Calculated properties

crystal; space group; theory; remark; result
FeCo2Al4; #139; r2SCAN; -; "shear modulus 102 GPa; Young's modulus 244 GPa; Poisson ratio 0.19; density 5.12 g/cm³; hydrostatic bulk modulus 133 GPa; universal anisotropy index 0.13"
Ni2Rh6Pt; #12; r2SCAN; -; "mean Bader basin volume (Ni) 10.4 Å³; mean Bader basin volume (Rh) 13.9 Å³; mean Bader basin volume (Pt) 16.0 Å³"
FrOH·H2O; #36; r²SCAN shifted to the HSE06 gap; -; "refractive index at 589 nm (along a) 1.64; refractive index at 589 nm (along b) 1.62; refractive index at 589 nm (along c) 1.61"
Pt5Si; #12; r2SCAN; metallic, and in good metals electrons carry most of the heat; "bulk over shear modulus 3.93; longitudinal sound speed 3.81 km/s; transverse sound speed 1.66 km/s; mean sound speed 1.88 km/s; Debye temperature 226 K; minimum lattice thermal conductivity 0.65 W/(m K)"